## hexagonal RbBrF2 (space group P63/mmc, No. 194), +1.5% [0001]/[1-100] shear strain
vdW-DF3-opt2 results
energy relative to the unstrained cell: -0.039 meV/atom
shear stress: -0.033 GPa

## rhombohedral ordered In0.5Al0.5Sb (space group R3m, No. 160)
DD-r2SCANH results
theoretical smallest direct gap: 1.096 eV

## tetragonal Hf4ZnP (space group I422, No. 97)
DFT-r2SCAN results
remark: doubtful
resistivity from phonons at 300 K (in the basal plane): 74.83 μΩ cm
resistivity from phonons at 300 K (along c): 45.08 μΩ cm
electron-phonon coupling constant λ: 0.545
electrons' mean free path at 300 K: 2.904 nm

## orthorhombic SnTe (space group Cmcm, No. 63)
optB88-vdW results
lowest optical phonon at the zone centre (negative if imaginary): 17.58 cm⁻¹

## tetragonal PtNi2Pb (space group I-4m2, No. 119), at the lattice parameters of PtNi2Ga
DFT-r2SCAN results
magnetic moment: 0.0 μB/atom

## cubic ordered Sc3Si0.5Ge0.5C (space group Fm-3m, No. 225), +0.8% (001) biaxial strain
SevenNet-0 (machine-learned potential) results
lowest optical phonon at the zone centre (negative if imaginary): -102.0 cm⁻¹

## trigonal HfTi2C3 (space group P3m1, No. 156)
DFT-r2SCAN results
density: 6.584 g/cm³
mean distance to the nearest neighbour: 2.110 Å
lattice constant a: 3.696 Å
lattice constant c: 13.23 Å
mean distance from the Ti site to its 4 nearest neighbours: 2.126 Å

## hexagonal SrCu2Al3 (space group P6/mmm, No. 191), at the lattice parameters of SrAg2Al3
DFT-r2SCAN results
mean distance to the nearest neighbour: 2.825 Å
mean distance from the Cu site to its 6 nearest neighbours: 2.741 Å

## tetragonal Rh2CuAl (space group P4mm, No. 99)
DFT-PBEsol results
bulk modulus: 208 GPa

## monoclinic BaAu2SnS2Se2 (space group C2, No. 5)
DFT-HSE06 results
theoretical smallest direct gap: 1.354 eV

## trigonal ordered W0.5Mo0.5S1.5Se0.5 (space group P3m1, No. 156), +1.2% strain applied along the [0001] axis
PBEsol+DMFT results
largest lasting moment of a d shell in the paramagnet: 0.068 μB
largest instantaneous moment of a d shell: 1.728 μB

## orthorhombic Ti2NbMoN2 (space group Imm2, No. 44)
DFT (LDA) results
remark: doubtful: it includes the strain energy of another functional's geometry
formation energy: -1.2 eV/atom